First-principles data

* HZO (No. 7), V_{O}–N_{O}, orthorhombic (polar), alternately stacked (001) planes of Hf and Zr, defect charge +3, first site: O–Hf 2.04–2.14 Å (×2) and O–Zr 2.17 Å (×1), second site: O–Zr 2.03–2.16 Å (×2) and O–Hf 2.13 Å (×1): r2SCAN meta-GGA (remark: such values missed their lab check, which had only other elements) initial-state chemical shift of the zirconium 3d binding energy for one atom 2.4 Å from the centre of the defect, referenced to the perfect lattice 0.44 eV, initial-state chemical shift of the zirconium 3d binding energy for one atom 3.6 Å from the centre of the defect, referenced to the perfect lattice 0.46 eV, initial-state chemical shift of the zirconium 3d binding energy for one atom 3.8 Å from the centre of the defect, referenced to the perfect lattice 0.38 eV